DFT results

According to RPBE, Mn at the Ru(0001)/O-terminated α-quartz SiO2(0001) coincidence interface (one solute per 0.82 nm² of interface, lattice-matched at 13:4 surface cells with a 13.9° twist, mismatch strain of -0.9% and -0.9% taken up by SiO2) (remark: the same calculation in r2SCAN missed its lab check; an idealized interface, with no sites tried inside the SiO2; the fracture surfaces are metastable; the bare oxygen-rich face may have a lower form) has a Rice-Wang change in the work of separation per solute atom (negative if embrittling) (solute on the Ru fracture surface) of 0.66 eV.
According to RPBE, B substituting for Si at the coincidence interface of Si-terminated CoSi2(111) with bcc Ta(110) (solute coverage 1 atom per 1.22 nm², 5:8 coincidence cell, 24.7° rotation, Ta strained 0.5% and -1.5%) (remark: the same calculation in r2SCAN missed its lab check; an idealized interface, with no sites tried inside the Ta; the conductor would break within itself first) has a Rice-Wang change in the work of separation per solute atom (negative if embrittling) (solute on the CoSi2 fracture surface) of 0.56 eV.
According to DFT-PBEsol, Sb at the (530)[001] Σ17 symmetric tilt GB in bcc Mo (Γ = 1/0.87 atoms/nm²) (remark: only its sign in r2SCAN was checked against measurements) has a Rice-Wang change in the work of separation per solute atom (negative if embrittling) (solute left where the cleavage finds it) of -1.50 eV.
According to DFT-r2SCAN, Ti substituting for Co at the coincidence interface of B20 CoSi(001) with O-terminated α-quartz SiO2(0001) (one solute atom per 1.54 nm², matched at 8:7 surface cells, rotated by 0°, SiO2 strained by 2.9% and 1.8%) (remark: this method missed its lab check; an idealized interface, with no sites tried inside the SiO2; the partner has distorted; r2SCAN probably overstates its magnetism; the host has moments that may be an artifact; the interface was relaxed in a higher electronic state; the conductor would break within itself first; the fracture surfaces are metastable; the bare oxygen-rich face may have a lower form) has a Rice-Wang change in the work of separation per solute atom (negative if embrittling) (solute on the CoSi fracture surface) of -0.02 eV and a change in the work of separation per area (solute on the CoSi fracture surface) of 0.00 J/m².
At the DFT-r2SCAN level, O at the Σ19 (116)[1-10] symmetric tilt grain boundary in bcc W (one solute atom per 0.62 nm²) (remark: only its sign was checked against measurements; the host has moments that may be an artifact) shows a Rice-Wang change in the work of separation per solute atom (negative if embrittling) (solute left where the cleavage finds it) of -1.41 eV and a change in the work of separation per area (solute left where the cleavage finds it) of -0.36 J/m².
At the RPBE level, Ag replacing Ti at the (113) twin boundary in C54-phase TiSi2 (0.72 nm² of boundary area per solute atom, cell axes in order of increasing length a, b, c) (remark: not checked against measurements; may depend strongly on the coverage; the fracture surfaces are metastable) shows a Rice-Wang change in the work of separation per solute atom (negative if embrittling) (solute at its most stable site on either fracture surface) of -1.35 eV.
According to DFT-PBEsol, an atom of molybdenum in place of silicon at the coincidence boundary between (0001)-oriented ruthenium and the Si-terminated (111) face of CoSi2 (solute coverage 1 atom per 0.86 nm², 7:13 coincidence cell, 5.2° rotation, Ru strained 2% and 2%) (remark: the same calculation in r2SCAN missed its lab check; an idealized interface, with no sites tried inside the Ru; the conductor would break within itself first) has a Rice-Wang change in the work of separation per solute atom (negative if embrittling) (solute on the CoSi2 fracture surface) of -0.29 eV.
At the DFT-r2SCAN level, Ti substituting for Si at the coincidence interface of tetragonal MoSi2(110) with Ti-terminated TiN(111) (one solute atom per 0.71 nm², matched at 4:9 surface cells, rotated by 0.1°, TiN strained by 0.9% and 0.6%) (remark: this method missed its lab check; an idealized interface, with no sites tried inside the TiN; the conductor would break within itself first) shows a Rice-Wang change in the work of separation per solute atom (negative if embrittling) (solute on the TiN fracture surface) of 1.41 eV and a change in the work of separation per area (solute on the TiN fracture surface) of 0.32 J/m².
According to DFT-PBEsol, the interfacial fluorine interstitial in coincidence-matched C54-TiSi2(001)/TiN(111) with the TiN slab terminated by N (solute coverage of one atom per 1.38 nm², surface unit cells matched 7:19, relative rotation 4.2°, -3.1% and -3.6% strain on TiN, a < b < c setting) (remark: the same calculation in r2SCAN missed its lab check; an idealized interface, with no sites tried inside the TiN; on the faces it's nearly two separate defects; the fracture surfaces are metastable; may depend strongly on the coverage; the conductor would break within itself first) has a Rice-Wang change in the work of separation per solute atom (negative if embrittling) (solute on the TiN fracture surface) of -0.93 eV.
At the DFT-r2SCAN level, Cu at the Σ9 (114)[1-10] symmetric tilt grain boundary in fcc Ir (one solute atom per 1.25 nm²) (remark: only its sign was checked against measurements; the parted cell's thin grains changed as it relaxed) shows a Rice-Wang change in the work of separation per solute atom (negative if embrittling) (solute at its most stable site on either fracture surface) of -0.43 eV and a change in the work of separation per area (solute at its most stable site on either fracture surface) of -0.05 J/m².
At the DFT-PBEsol level, Zn at the coincidence-site interface joining Ru(0001) to TiN(001) (one solute per 1.01 nm² of interface, lattice-matched at 16:11 surface cells with a 4.3° twist, mismatch strain of 3.1% and -0.2% taken up by TiN) (remark: the same calculation in r2SCAN missed its lab check; an idealized interface, with no sites tried inside the TiN) shows a Rice-Wang change in the work of separation per solute atom (negative if embrittling) (solute on the TiN fracture surface) of 1.88 eV.
According to DFT-r2SCAN, Nb at the Rh/α-Al2O3 coincidence phase boundary, (111) plane of Rh against the Al-terminated (0001) plane of α-Al2O3 (one solute per 0.75 nm² of interface, lattice-matched at 3:1 surface cells with a 30° twist, mismatch strain of -2.2% and -2.2% taken up by Al2O3) (remark: this method missed its lab check; an idealized interface, with no sites tried inside the Al2O3; the cell's two interfaces act on each other across the thin layer; a lower structure may exist; the host has moments that may be an artifact) has a Rice-Wang change in the work of separation per solute atom (negative if embrittling) (solute on the Rh fracture surface) of -0.10 eV and a change in the work of separation per area (solute on the Rh fracture surface) of -0.02 J/m².